Computed values

Bi12PoO20 (space group I23, #197) / DFT (r2SCAN) / mean electron effective mass: 0.67 m_e
Cs3TlCl4 (space group Fmm2, #42) / DFT (r2SCAN) / mean electron effective mass: 1.13 m_e